DFT (r2SCAN) predicts that Ag14InSb in Amm2, no. 38 has a ρλ product along the least favorable axis of 18.9 ×10⁻¹⁶ Ω m².

DFT (r2SCAN) predicts that CaAu10Zn2 in Fmmm, no. 69 has a ħω_p (intraband, unscreened) of 5.39 eV, an unscreened plasma energy (minimum over polarisation directions) of 5.10 eV, a Q_LSP (−ε′/ε″) at 633 nm of 1.4, a fraction of incident sunlight absorbed by an opaque specimen of 26 %, a visible light transmission (VLT) through a 10 nm film of 36 % and a hyperbolic bandwidth of 0.00 eV.

r2SCAN+rVV10 gives Ba2PtBi6 in P-3m1 an electronic density of states N(EF) with SO coupling of 0.67 per eV per atom.

DFT (r2SCAN) gives MgAs2 in I4122 an effective mass of electrons of 0.18 m_0.

DFT (r2SCAN) predicts that Ca2BiH in P4/nmm, no. 129 has an E(VB) − E(VB−1) of 0.27 eV.

DFT (r2SCAN) gives ScVP in Pnma, no. 62 a shear modulus μ of 103 GPa, an elastic modulus of 246 GPa, a Poisson's ratio of 0.20, a mass density of 4.62 g/cm3, a K of 137 GPa and an elastic anisotropy (universal index) of 0.30.

DFT (r2SCAN) predicts that scandium orthophosphate (ScPO4) in Cmcm, no. 63 has a ⟨V_Bader⟩(Sc) of 8.6 Å3, a ⟨V_Bader⟩(P) of 2.8 Å3 and a ⟨V_Bader⟩(O) of 14.8 Å3.

DFT (r2SCAN) predicts that VFeCu in Cmcm has a zz component of the V electric-field-gradient tensor in its principal axis system of 1.02 ×10²¹ V/m², an EFG asymmetry (V) of 0.87, a V NQCC (absolute value) of 1.28 MHz, a highest zero-field quadrupole resonance frequency of the V nuclei of 0.252 MHz, a zz component of the Fe electric-field-gradient tensor in its principal axis system of 0.42 ×10²¹ V/m² and an EFG asymmetry (Fe) of 0.12.